Calculated properties

Q: What does GGA-PBEsol give for orthorhombic Ti3Nb2B6 [Cmmm, orthorhombic]?
A: The shear modulus is 212 GPa and the Young's modulus E is 498 GPa.

Q: What does r2SCAN+rVV10 give for the (102) surface of defect chalcopyrite ZnGa2Te4 [I-4]?
A: The EA (semi-local DFT) is 4.12 eV and the E_vac − E_VBM (semilocal DFT) is 5.36 eV.

Q: What does r2SCAN meta-GGA give for the (20-1) surface of AlZr6N3 [P21/m]?
A: The E_surf is 1.50 J/m2.

Task: estimate the r2SCAN meta-GGA result for CaWO4 [I41/a].
Answer: magnetic moment 0.00 μ_B/atom